Calculations on Ga1 Hf2 Si1 in P2<sub>1</sub>/m with r²SCAN yield a ΔH<sub>f</sub> of -0.76 eV/atom.
With r2SCAN+rVV10, we obtain for Co1 Fe3 Ga1 in R-3m a cell volume per atom of 11.7 Å³ per atom.
Calculations on CaGeN2 in I-42d with HSE yield a theoretical E<sub>g</sub> (direct) of 4.09 eV, a theoretical fundamental gap including spin–orbit effects of 4.09 eV, a calculated density of 4.44 g/cm^3 and a ΔE vs. competing phases of 9 meV/atom.
Calculations on Ba8 Mo1 N8 O16 Ta7 in P4mm with r²SCAN yield a modulus of rigidity of 85 GPa and a tensile modulus of 209 GPa.
With HSE, we obtain for Cu3 S2 Se2 Ta1 in Cmm2 a ΔH<sub>f</sub> of -0.71 eV/atom.
Calculations on La3 Sb1 Se2 in Immm with r2SCAN+rVV10 yield a cell volume per atom of 30.4 Å³ per atom.
With the study of adsorption in HSE06+D4 (starting from r2SCAN's structures), we obtain for Au1 Mg1 Sm1(11-21) surface in P-62m (remark: on one of two sides that nearly tie) a HSE06-D4 adsorption energy of CO of -1.48 eV and a difference in adsorption energies (H minus CO) at the HSE06-D4 level of 0.41 eV.
With r²SCAN, we obtain for Al1 Fe2 Mo1(331) surface in Fm-3m a work function φ of 4.43 eV.
Calculations on Mg3In2Se6 in R-3m with r2SCANh yield a cell volume per atom of 25.1 Å³ per atom.
Calculations on Ag1 Li1 S4 Si1 Sr1(001) surface in I-4 with r²SCAN yield an E<sub>surf</sub> of 0.50 J/m2.
Calculations on P2 Pd1 Rb2 in Cmcm with r2SCAN+rVV10 yield a cell volume per atom of 28.2 Å³ per atom.
With r²SCAN, we obtain for Cu2 Pt3 Ti1 in Cmmm a spin polarization P of the electric current (P < 0 for minority spin) of 0.00 %, a smallest unscreened plasma frequency for any polarisation direction of 4.02 eV, a maximum plasma frequency over all directions of 4.76 eV, a resistivity × mean free path (ρλ) of 13.9 10⁻¹⁶ Ω m², a ρ × λ (best axis) of 12.6 10⁻¹⁶ Ω m² and a resistivity–mean free path product along the least favorable axis of 17.0 10⁻¹⁶ Ω m².
With r2SCAN+U, we obtain for spinel cadmium chromite(100) surface in Fd-3m (remark: with the H2O split) an adsorption energy for H<sub>2</sub>O bound to a cationic metal or metalloid centre of -1.26 eV and a H<sub>2</sub>O adsorption energy minus NH<sub>3</sub> adsorption energy on a metal/metalloid cation of 0.02 eV.
With r²SCAN, we obtain for Ca1 Pt3 in Pm-3m a cell volume per atom of 16.8 Å³ per atom.
Calculations on Al7 In8 O32 Sc1 Zn8(001) surface in Fmm2 with r²SCAN yield an E<sub>surf</sub> of 1.32 J/m2.
Calculations on ordered Mg<sub>0.75</sub>Zn<sub>0.25</sub>S in Pmn2<sub>1</sub> with r2SCAN+rVV10 yield a theoretical band gap E<sub>g</sub> of 3.74 eV.